{"formula": "monoclinic La2YScP4", "sg": "P2/m, No. 10", "xc": "r2SCAN", "band centre from the Fermi level (filled shells, P 3p) [eV]": -1.89}
{"formula": "K4Ce3InSe8", "sg": "R-3m", "xc": "r²SCAN+rVV10", "band centre from the Fermi level (filled shells, In 5s) [eV]": -6.08, "electrons per atom (filled shells, In 5p)": 1.5, "electrons per atom (filled shells, Se 4p)": 4.8, "band centre from the Fermi level (filled shells, Se 4p) [eV]": -2.59}
{"formula": "hexagonal Sc4P3Te", "sg": "P63/mmc, No. 194", "xc": "r2SCAN", "band centre from the Fermi level (filled shells, Te 5p) [eV]": -3.88}
{"formula": "rhombohedral CaMnIn4Se8", "sg": "R3m, No. 160", "xc": "r²SCAN+rVV10", "band centre from the Fermi level (filled shells, Se 4p) [eV]": -2.62}
{"formula": "hexagonal Tm2NiAs2", "sg": "P63/mmc, No. 194", "xc": "r2SCAN", "band centre from the Fermi level (filled shells, As 4p) [eV]": -3.41}
{"formula": "La2CSe", "sg": "R-3m", "xc": "r2SCAN", "band centre from the Fermi level (filled shells, Se 4p) [eV]": -2.99}
{"formula": "Y4AsTeSe2", "sg": "P2/m", "xc": "r²SCAN+rVV10", "band centre from the Fermi level (filled shells, Te 5s) [eV]": -12.91, "electrons per atom (filled shells, Te 5p)": 4.5, "band centre from the Fermi level (filled shells, Te 5p) [eV]": -4.50, "electrons per atom (filled shells, Se 4p)": 4.6, "band centre from the Fermi level (filled shells, Se 4p) [eV]": -5.11}
{"formula": "trigonal AuInTe", "sg": "P3m1, No. 156", "xc": "r²SCAN+rVV10", "band centre from the Fermi level (filled shells, Te 5s) [eV]": -11.25, "electrons per atom (filled shells, Te 5p)": 4.3, "band centre from the Fermi level (filled shells, Te 5p) [eV]": -2.96}
{"formula": "AuGeTe3", "sg": "C2/m", "xc": "r²SCAN+rVV10", "band centre from the Fermi level (filled shells, Te 5s) [eV]": -11.59, "electrons per atom (filled shells, Te 5p)": 4.2, "band centre from the Fermi level (filled shells, Te 5p) [eV]": -3.16}
{"formula": "La3Se2S", "sg": "Immm", "xc": "r²SCAN+rVV10", "band centre from the Fermi level (filled shells, S 3p) [eV]": -4.68}
{"formula": "rhombohedral Y8GaSe4S3", "sg": "R-3m, No. 166", "xc": "r2SCAN", "band centre from the Fermi level (filled shells, Se 4p) [eV]": -4.85, "electrons per atom (filled shells, S 3p)": 4.6, "band centre from the Fermi level (filled shells, S 3p) [eV]": -5.48}
{"formula": "CuSnTe2", "sg": "P2/m", "xc": "r²SCAN+rVV10", "band centre from the Fermi level (filled shells, Te 5s) [eV]": -11.46, "electrons per atom (filled shells, Te 5p)": 4.4, "band centre from the Fermi level (filled shells, Te 5p) [eV]": -2.95}